Simulation summary

Compound	Case	Functional	Remark	Removal energy of the most easily removed site found, with surface species providing any ligands [eV]
bare Ag(100) following oxygen adsorption, 24.1 × 10¹⁴ cm⁻² O added	removal of one surface atom as AgO(g), 1.33 nm² cell	rev-vdW-DF2//r2SCAN+rVV10	not checked against measurements; a rebuilt layer, which a real surface needn't reach; an upper bound; the slab may be too thin	4.45
Si(111), with one F on each top Si atom, after adsorbing 10.4 F per nm²	removal of one surface atom as SiF4(g), 1.15 nm² cell	rev-vdW-DF2//r2SCAN+rVV10	not checked against measurements; a rebuilt layer, which a real surface needn't reach; an upper bound	0.58
clean Si₀.₅Ge₀.₅(100)-p(2×2) with asymmetric dimers after uptake of 4.9 HF/nm²	removal of one surface atom as SiF4(g), 1.23 nm² cell	rev-vdW-DF2//r2SCAN+rVV10	not checked against measurements; a rebuilt layer, which a real surface needn't reach; an upper bound; one random arrangement of the alloy	1.56
diamond(111), with one H on each top C atom, after adsorbing 1.1 O per nm²	removal of one surface atom as CO(g), 0.88 nm² cell	r2SCAN+rVV10	not checked against measurements; an upper bound	4.93